Computed values

- bilayer of GaSe-type Ga2SSe (S-Ga-Ga-Se from the bottom) on SnS2 in AbC BaaB stacking, bottom-up stacking notation, uppercase anions, strained into a commensurate 1×1 cell: rev-vdW-DF2 (remark: not checked against measurements; sensitive to the choice of valence shells) energy relative to AbC AccA stacking 1.48 meV per unit cell, van der Waals gap (distance between facing atomic planes) 3.034 Å